At the GGA-PBEsol level, Mg$_{4}$SeTe$_{3}$ (I$\bar{4}$2m) (+1.6% biaxial strain in (001), no Poisson relaxation) shows a static dielectric constant of 8.1.